First-principles data

clean Ag(111) surface after uptake of 6.9 S atoms/nm², surface unit cell of 0.86 nm² by r2SCAN+rVV10 (remark: a rebuilt layer, which a real surface needn't reach; from a provisional projection) → bond-averaged S-Ag ICOHP for added S atoms with Ag coordination number 7 -0.90 eV, mean ICOBI per S–Ag bond, added S with 7 Ag neighbours 0.15